Calculations on Au2InGaO4 in No. 164 with G0W0 with spin-orbit coupling yield a computed band gap of 1.02 eV.
With r²SCAN, we obtain for Tb2AgSi3 in Fmmm (remark: 4f levels left out) a computed band gap of 0.00 eV.